[r2SCAN+rVV10] Sc-Ru-Pd compound Sc4Ru3Pd in P4/mmm, #123, V_Ru× center (site 2 of 3), 32-atom cell: near-Fermi-level density of states (DOS, window half-width ≈ 0.4 eV) = 0.456 states/eV per atom
[PBEsol] Y4ZnAl3 in P4/mmm, Hf substituting for Y (next to 4 Al and 4 Zn), 25% Hf: near-Fermi-level density of states (DOS, window half-width ≈ 0.4 eV) = 0.547 states/eV per atom
[HSE12] Sc-Rh-Ga compound Sc5RhGa4 in P4/mmm, #123, (101) facet, 12.9 Å film (remark: doubtful): near-Fermi-level density of states (DOS, window half-width ≈ 0.2 eV) = 0.256 states/eV per atom
[HSE06] NiMoO4 in Cmcm, (110) surface, 14.1 Å film: mean nearest-neighbour distance = 1.793 Å, slab thickness between the outermost nuclei = 12.58 Å, min. internuclear distance = 1.713 Å
[r2SCAN] Mg-Rh-Au-Ag compound Mg4RhAu2Ag in R-3m, #166, (11-20) facet, 9.1 Å film: surface energy = 1.1 J m-2
[HSE06] La-Ir-Zn compound LaIrZn in P-6m2, #187, (11-20) facet, 10.8 Å film: calculated bandgap = 0.0 eV
[LDA] iron aluminum silicide (Fe4AlSi3) in P4/mmm, #123, In_Al center, 1 in 4 (remark: doubtful: it includes the strain energy of another functional's geometry): substitution energy E_sub = 3.2 eV
[rev-vdW-DF2] copper zinc tin oxide (Cu3ZnSn2O6) in P4mm, #99: mean atomic volume = 15 Å³/atom